Simulation summary

rev-vdW-DF2 gives CHNCH adsorbed on Si-terminated tetragonal MoSi2(112) (remark: the surface itself rearranges) a net QTAIM charge on the adsorbate of -2.03 e, a work-function difference between the surface with and without the adsorbate, one adsorbate per 1.24 nm² of -0.33 eV and a harmonic ν_max of the adsorbate of 3059 cm^-1. r2SCAN+rVV10 predicts that TaF5 adsorbed on amorphous Al2O3 with 7.2 OH per nm² (coverage 0.90 per nm², intact) (remark: one small patch, and a learned potential made the glass; the surface is metastable, as it has a lower form; a bond of the surface opens) has a net atoms-in-molecules (Bader) charge on the adsorbate of -0.30 e and a vacuum-level change caused by the adsorbate of 1.12 eV. rev-vdW-DF2 gives Ru(Me-amd)2(CO)2 adsorbed on Ru(0001) precovered with 5.0 H per nm² (1.59 nm² cell, Me-amd: N,N'-dimethylacetamidinate) (remark: the search may have missed a lower arrangement of the layer) a net QTAIM charge on the adsorbate of -0.87 e, a work function shift upon adsorption of -1.51 eV and a harmonic ν_max of the adsorbate of 3052 cm^-1. r2SCAN+rVV10 predicts that AlMe3 adsorbed on fluorinated bixbyite Y2O3(111), with 9.3 F per nm² (undissociated, 0.52 molecules/nm²) (remark: one of several forms of this termination) has a net atoms-in-molecules (Bader) charge on the adsorbate of 0.04 e and a vacuum-level change caused by the adsorbate of 0.38 eV. rev-vdW-DF2 predicts that atomic N adsorbed on Al/Ni-terminated NiAl(110) precovered with 10.7 O per nm² (0.94 nm² cell) (remark: the surface itself rearranges) has a net QTAIM charge on the adsorbate of -1.95 e, a work function shift upon adsorption of -0.04 eV and a harmonic ν_max of the adsorbate of 671 cm^-1. r2SCAN+rVV10 gives SiH3(NEt2) adsorbed on bare monoclinic HfO2(-111) (undissociated, 0.76 molecules/nm²) a net atoms-in-molecules (Bader) charge on the adsorbate of 0.19 e and a vacuum-level change caused by the adsorbate of -0.33 eV. rev-vdW-DF2 gives TiCp(NH) adsorbed on N/Ti-terminated TiN(100) a net QTAIM charge on the adsorbate of -0.12 e, a work-function difference between the surface with and without the adsorbate, one adsorbate per 1.07 nm² of 0.21 eV and a harmonic ν_max of the adsorbate of 3432 cm^-1. r2SCAN+rVV10 gives HBr/fluorinated m-ZrO2(-111) (18.0 F nm⁻²) (undissociated, 0.75 molecules/nm²) (remark: the surface is metastable, as it has a lower form) a net atoms-in-molecules (Bader) charge on the adsorbate of 0.07 e and a vacuum-level change caused by the adsorbate of -0.28 eV. rev-vdW-DF2 predicts that Ir(CH2CHCH2)2(CH2CHCH) adsorbed on Ir(111) has a net QTAIM charge on the adsorbate of -0.17 e, a work-function difference between the surface with and without the adsorbate, one adsorbate per 1.61 nm² of -1.05 eV and a harmonic ν_max of the adsorbate of 3099 cm^-1. rev-vdW-DF2 gives the CCO/Mo(111) adsorption system a net QTAIM charge on the adsorbate of -1.89 e, a work-function difference between the surface with and without the adsorbate, one adsorbate per 1.2 nm² of 0.24 eV and a harmonic ν_max of the adsorbate of 1136 cm^-1. rev-vdW-DF2 predicts that the cyclo[CH2CH2CH2CH2CH2CH2CH2CH] ring adsorbed on Si-terminated PtSi(011) (b < a < c setting) has a net QTAIM charge on the adsorbate of -0.57 e, a work-function difference between the surface with and without the adsorbate, one adsorbate per 1.58 nm² of -0.36 eV and a harmonic ν_max of the adsorbate of 2974 cm^-1. rev-vdW-DF2 predicts that cyclo[CH2CH2CH2CH2CH] adsorbed on Mo/N-terminated β-Mo2N(001) has a net QTAIM charge on the adsorbate of -0.40 e, a work-function difference between the surface with and without the adsorbate, one adsorbate per 1.08 nm² of -0.50 eV and a harmonic ν_max of the adsorbate of 2997 cm^-1. rev-vdW-DF2 predicts that cyclo-CH2CH2CH2CH2CH2CH2CH2CH_ads at the Rh(111) surface has a net QTAIM charge on the adsorbate of -0.06 e, a work-function difference between the surface with and without the adsorbate, one adsorbate per 1.01 nm² of -1.01 eV and a harmonic ν_max of the adsorbate of 2971 cm^-1. r2SCAN+rVV10 predicts that α-cristobalite SiO2(101) with 4.9 F per nm² and adsorbed HBr (undissociated, 0.61 molecules/nm²) has a net atoms-in-molecules (Bader) charge on the adsorbate of 0.02 e and a vacuum-level change caused by the adsorbate of -0.02 eV. r2SCAN+rVV10 predicts that hydrogen atom bound to the bare rhenium(0001) surface (adsorbate surface density 0.95 × 10¹⁸ m⁻²) has a net atoms-in-molecules (Bader) charge on the adsorbate of -0.39 e, a Δφ upon adsorption of -0.02 eV and an absolute net spin population of the adsorbate from Hirshfeld analysis of 0.00 μB. r2SCAN+rVV10 gives atomic F adsorbed on bare WC(0001), ending in W (adsorbate surface density 1.14 × 10¹⁸ m⁻²) a net atoms-in-molecules (Bader) charge on the adsorbate of -0.74 e, a Δφ upon adsorption of -0.18 eV and an absolute net spin population of the adsorbate from Hirshfeld analysis of 0.00 μB. rev-vdW-DF2 gives Al(Me-amd) adsorbed on Al/Rh-terminated RhAl(110) (Me-amd: N,N'-dimethylacetamidinate) a net QTAIM charge on the adsorbate of 1.13 e, a work-function difference between the surface with and without the adsorbate, one adsorbate per 1.01 nm² of -1.56 eV and a harmonic ν_max of the adsorbate of 3057 cm^-1. r2SCAN+rVV10 gives AlEt3 adsorbed on bare cubic TaN(100), distorted (undissociated, 0.65 molecules/nm²) (remark: the thin slab distorts; the surface is metastable, as it has a lower form) a net atoms-in-molecules (Bader) charge on the adsorbate of 0.07 e and a Δφ upon adsorption of -0.20 eV. r2SCAN+rVV10 predicts that atomic Cl adsorbed on GaAs(100)-(2×2), ending in As-S pairs (adsorbate surface density 0.78 × 10¹⁸ m⁻²) has a net atoms-in-molecules (Bader) charge on the adsorbate of -0.50 e, a vacuum-level change caused by the adsorbate of 0.18 eV and an absolute net spin population of the adsorbate from Hirshfeld analysis of 0.11 μB. r2SCAN+rVV10 predicts that SiMe3(NHSiMe3) adsorbed on Si(111), with one H on each top Si atom (coverage 0.87 per nm², intact) has a net atoms-in-molecules (Bader) charge on the adsorbate of -0.01 e and a vacuum-level change caused by the adsorbate of 0.00 eV. r2SCAN+rVV10 gives (benzene)(1,3-cyclohexadiene)ruthenium adsorbed on bare Cu2O(111) (undissociated, 0.81 molecules/nm²) (remark: partly dissociated, with a bond stretched by over 18%) a net atoms-in-molecules (Bader) charge on the adsorbate of 0.11 e and a vacuum-level change caused by the adsorbate of -0.90 eV. r2SCAN+rVV10 gives RuO4 adsorbed on a bare RuAl(110) slab (undissociated, 1.00 molecules/nm²) (remark: partly dissociated, with a bond stretched by over 18%; at best metastable, as a reacted form is lower in r2SCAN+rVV10) a net atoms-in-molecules (Bader) charge on the adsorbate of -3.91 e and a Δφ upon adsorption of 0.20 eV. rev-vdW-DF2 predicts that N atom adsorbed on the Al/Co-terminated (110) surface of CoAl has a net QTAIM charge on the adsorbate of -1.69 e, a work-function difference between the surface with and without the adsorbate, one adsorbate per 0.91 nm² of -0.04 eV and a harmonic ν_max of the adsorbate of 768 cm^-1. r2SCAN+rVV10 predicts that the O3/β-Si3N4(0001) adsorption system, bare surface (undissociated, 0.67 molecules/nm²) (remark: the surface is metastable, as it has a lower form; at best metastable, as a reacted form is lower in r2SCAN+rVV10) has a net atoms-in-molecules (Bader) charge on the adsorbate of -1.63 e, a vacuum-level change caused by the adsorbate of 0.30 eV and an absolute net spin population of the adsorbate from Hirshfeld analysis of 0.12 μB. rev-vdW-DF2 gives CH3N on Si-terminated tetragonal WSi2(112) a net QTAIM charge on the adsorbate of -1.41 e, a work-function difference between the surface with and without the adsorbate, one adsorbate per 1.24 nm² of -0.31 eV and a harmonic ν_max of the adsorbate of 3000 cm^-1. rev-vdW-DF2 gives the CH3N(C)CH2CH(CH2)O/Ni(111) adsorption system a net QTAIM charge on the adsorbate of -0.88 e, a work-function difference between the surface with and without the adsorbate, one adsorbate per 0.85 nm² of -1.52 eV and a harmonic ν_max of the adsorbate of 3027 cm^-1. rev-vdW-DF2 gives surface-bound Sc(CH3C(O)CHC(CH2)O) on the aluminum/scandium-terminated (111) facet of Al3Sc a net QTAIM charge on the adsorbate of 0.06 e, a work-function difference between the surface with and without the adsorbate, one adsorbate per 1.16 nm² of -0.82 eV and a harmonic ν_max of the adsorbate of 3100 cm^-1. r2SCAN+rVV10 predicts that NH3 adsorbed on fluorinated bixbyite In2O3(111) with 10.1 F per nm² (undissociated, 0.56 molecules/nm²) (remark: one of several forms of this termination; a bond of the surface opens) has a net atoms-in-molecules (Bader) charge on the adsorbate of 0.19 e and a vacuum-level change caused by the adsorbate of -0.50 eV. rev-vdW-DF2 predicts that CN adsorbed on Al-terminated Al3Ti(110) has a net QTAIM charge on the adsorbate of -2.92 e, a work-function difference between the surface with and without the adsorbate, one adsorbate per 1.4 nm² of 0.05 eV and a harmonic ν_max of the adsorbate of 997 cm^-1. r2SCAN+rVV10 gives atomic H adsorbed on AlN(10-10), with one F on each top Al and one H on each top N (adsorbate surface density 1.08 × 10¹⁸ m⁻²) a net atoms-in-molecules (Bader) charge on the adsorbate of 0.02 e, a vacuum-level change caused by the adsorbate of -0.05 eV and an absolute net spin population of the adsorbate from Hirshfeld analysis of 0.86 μB. rev-vdW-DF2 gives CH2CHCH adsorbed on Pt(111) a net QTAIM charge on the adsorbate of 0.00 e, a work-function difference between the surface with and without the adsorbate, one adsorbate per 1.29 nm² of -0.60 eV and a harmonic ν_max of the adsorbate of 3036 cm^-1. rev-vdW-DF2 predicts that SiH2F(ads) on TiSi2(021) (C49 structure, Si termination, a < c < b) has a net QTAIM charge on the adsorbate of -0.24 e, a work-function difference between the surface with and without the adsorbate, one adsorbate per 1.36 nm² of -0.04 eV and a harmonic ν_max of the adsorbate of 2175 cm^-1.